Compound & Symmetry & System & Theory & Remark & Result \\
\hline
HfCp2Cl2 adsorbed on bare RuO2(110) & - & adsorbed without dissociation, 0.85/nm² & r2SCAN+rVV10 & partly dissociated, with a bond stretched by over 18%; the slab's magnetism is unchecked; the slab's magnetism is probably much exaggerated; at best metastable, as a reacted form is lower in r2SCAN+rVV10 & closest bonding distance of adsorbate C to surface Ru 2.13 angstrom; closest bonding distance of adsorbate Hf to surface O 1.95 angstrom; closest bonding distance of adsorbate H to surface Ru 1.90 angstrom; closest bonding distance of adsorbate C to surface O 1.42 angstrom; largest Hf-C bond length change upon adsorption 1.967 angstrom \\
MoN & Pnma, orthorhombic & interstitial helium diffusion, top of the minimum-energy path for diffusion along [010], 2 Mo and 2 N in the coordination shell of He & DFT (r2SCAN) & rough, from a coarse k-mesh & relaxation volume 9.0 Å³ \\
missing O atom with S added, near the boundary of amorphous HfO$_2$ on amorphous InGaZnO$_4$ & - & z = 0.0 Å into amorphous HfO$_2$, with z = 0 at interface 1 & hybrid DFT (HSE06) & one site in one model; the glass itself may hold the carrier; includes a wider rearrangement of the stack; this method missed its lab check & defect level (+4/+2) above E$_V$ of a-InGaZnO$_4$ 2.37 eV \\
low-cristobalite SiO$_2$(101) carrying 4.9 single (Q³) SiOH groups per 100 Å² & - & reaction O-H* + Si3H8 → O-SiH2(SiH3)* + SiH4 (first ligand exchange), simulation cell of area 1.63 nm² & RPBE//r2SCAN+rVV10 & r2SCAN+rVV10 missed its lab check on barriers & barrier height ΔE‡ referenced to the adsorbed reactant state 1.66 eV; saddle-point energy relative to the reactant asymptote 2.00 eV; activation barrier for the reverse reaction, starting from the adsorbed products 2.43 eV; overall kinetic barrier (largest E$_{later}$ − E$_{earlier}$ over all pairs of states, counting desorption) 2.00 eV \\